Calculated properties

tetragonal ordered Cd₀.₅Zn₀.₅O (I4₁/amd) was studied in r²SCAN, where its calculated band gap equals 0.45 eV.